DFT results

1. surface-hydroxylated m-HfO2(-111) (2.3 OH_t and 2.3 OH_br per nm²), Hf atom (bonded to 4 Br, and to 2 O of the surface) of intact adsorbed HfBr4, 0.76 nm⁻² coverage: PBEsol ΔSCF on r2SCAN+rVV10 geometries (remark: its lab check passed, but had no case like this; its calibration, in a metal, may not carry over; at best metastable, as a reacted form is lower; a bond of the surface opens; less sure for a transition metal in a compound) Hf 4f7/2 binding energy (referenced to the vacuum level of the adsorbate-free surface, calibrated to one measured line) 21.70 eV
2. bare AlAs(110), reaction Ga (adatom) + Al (top layer) → Ga (top layer) + Al (adatom) (an adatom's exchange into the top layer), 1.36 nm² supercell: RPBE//r2SCAN+rVV10 (remark: not checked against measurements) ΔE_rxn 0.62 eV
3. Os in P63/mmc, Al migration by the vacancy mechanism, on Os's site, paired with a vacancy of Os: r2SCAN (remark: not checked against measurements) migration barrier within the (001) plane 3.05 eV, Em (3D), upper bound 3.11 eV, highest saddle-point energy for solute jumps, relative to the most stable solute–vacancy pair 0.88 eV, binding energy of the solute–vacancy pair (positive values mean binding) 0.38 eV
4. oxygen vacancy (V_O) in low-density amorphous InGaZnO4 (ρ = 5.24 g/cm³), sample #4 (168 atoms), Fermi level at the CBM, relative to ½O2: HSE06 (relaxed in HSE06) (remark: a learned potential made the glass; not checked against measurements) defect formation energy at the lowest-energy site, q = +2 2.35 eV, defect formation energy at the lowest-energy site, q = 0 2.58 eV
5. Al0.75Sc0.25N (wurtzite), Y content 8.33% of cation sites, (0001) film, +3% biaxial strain, one Al32Sc12Y4N48 SQS, single-domain: PBEsol (remark: not checked against measurements) piezoelectric stress coefficient e33 3.58 C/m2, piezoelectric stress coefficient e31 -0.75 C/m2, piezoelectric stress coefficient e15 -0.12 C/m2, effective thin-film piezoelectric coefficient e31,f -3.97 C/m2
6. clean Mo(110), ordered monolayer of the phosphonic acid C8H19O3P (R-PO(OH)2 → RPO3* + H2, R = octyl), packing density 4.09 molecules/nm², 2 per supercell: optB88-vdW on rev-vdW-DF2 geometries (remark: not checked against measurements; noisy by about 0.05 eV) surface work function prior to functionalisation 4.85 eV
7. SiMe3(NMe2) adsorbed on fluorinated α-Al2O3(0001), with 15.3 bridging F per nm², coverage 0.73 per nm², intact: RPA@PBEsol//r2SCAN+rVV10 (remark: not checked against measurements) adsorption energy (negative if bound) -0.30 eV
8. Ge(100)-(2×1):H,OH (one of each per dimer, OH at the same end of every dimer in a row), band of the Ge-O stretch of OH bonded to Ge (2 modes per cell) at the reacting site before the step O-H* + Hf(NEtMe)4 → O-Hf(NEtMe)3* + HNEtMe, 1.3 nm² surface cell: r2SCAN+rVV10 (remark: not checked against measurements; this method's intensities are noisy on Si and Ge, and weak ones by twofold or more) infrared intensity per cell for polarization perpendicular to the surface 58 km/mol
9. Co(0001) with 1.2 Cl/nm² on the terrace, etch step *CoCl2 + *Cl → CoCl3(g) (the Co is an adatom, and takes Cl from the terrace), 0.84 nm² supercell: rev-vdW-DF2//r2SCAN+rVV10 (remark: not checked against measurements; the open-shell product is less sure) energy of reaction with the products at infinite separation 4.33 eV, ΔE_des of the gaseous product 3.99 eV
10. Mo_1 on clean MgO(100): PBEsol (remark: the same calculation in r2SCAN+rVV10 missed its lab check on barriers) minimum activation energy for surface diffusion by hopping 0.180 eV
11. Si–H bond-breaking reaction of the model silicon cluster Si(SiH3)2F-H with OH⁻ in water, extra explicit waters: 3, etchant: 1 M, mechanism: associative: r2SCAN-D4/SMD//B3LYP-D4 (remark: this method missed its lab check; the change with temperature is unreliable) log10 of the per-bond transition state theory rate in s⁻¹ at 80 °C in 1 M etchant 6.5
12. zincite (ZnO), Ga_Zn–Va_Zn, charge 0, spin 1/2, about C1 symmetry, nucleus: Ga with 4 O at 1.80 to 1.90 Å, part of the defect, 4.77 Å from the atom with the most spin: DD-PBE0 on HSE06 geometries (remark: the isotropic part lacks core polarization) ⁶⁹Ga isotropic hyperfine coupling -0.76 MHz, axial hyperfine coupling constant b of ⁶⁹Ga (with A∥ = a + 2b) 0.15 MHz
13. a-In–Ga–Zn–O with cation ratio In:Ga:Zn = 4:2:3, O atom (bonded to 2 In and 2 Zn; 2.46 Å from the defect) at an O vacancy holding one H (charge -1; as H on metal; the missing O was bonded to 2 In and 1 Zn; nearest metals In at 1.7 Å, In at 2.1 Å, Zn at 2.1 Å, In at 3.4 Å and In at 3.5 Å): HSE06 on r2SCAN geometries (remark: such values missed their lab check; a learned potential made the glass; metals trap two of the electrons, and in HSE06 such forms are almost never as stable as charge +1) ¹⁷O quadrupole coupling C_Q (eQV_zz/h) 3.14 MHz
14. C in Fd-3m, No. 227, C_i–H_i, minimum-energy configuration at every charge state: r2SCAN relaxation volume in charge state -1 with the Fermi level at the valence band maximum 13.3 Å³, trace of the relaxation volume tensor for q = -1, EF at the CBM 12.4 Å³, (dE_f/dε_∥)_min over orientations, (001) biaxial strain, tension positive, q = -1, EF = E_VBM -875 meV/%, biaxial strain coefficient of the defect formation energy ((001) plane, tensile positive), highest value over all orientations, charge state -1, Fermi energy at the valence-band edge -252 meV/%, minimum ∂E_form/∂ε over orientations, uniaxial tension along [110] with lateral relaxation, charge state -1, Fermi level at Ev -453 meV/%, upper limit over orientations of the formation energy vs. tensile strain slope, uniaxial stress along [110], charge -1, Fermi energy at the valence band edge -112 meV/%
15. SiHOH* → OH* + SiH* on Ru(0001): RPBE//rev-vdW-DF2 (remark: not checked against measurements; a bond is so stretched that an adsorbate may be little more than its pieces) energy change of the surface reaction, each species adsorbed on its own 1.09 eV
16. H-covered 4H-SiC(0001), reaction SiH4(g) + H* → SiH3* + H2(g) (exchange with a surface group; the molecule's Si atom gives one of its own H atoms to the leaving group, and takes the surface's) at a surface Si atom, 0.98 nm² supercell: RPBE//r2SCAN+rVV10 (remark: not checked against measurements; the saddle covers only part of the step) energy barrier measured from the adsorbed state 2.26 eV, saddle-point energy relative to the separated reactants 2.32 eV, backward barrier from the adsorbed products 0.12 eV, overall reaction barrier, maximum energy rise from any state to a subsequent state, including product desorption 2.32 eV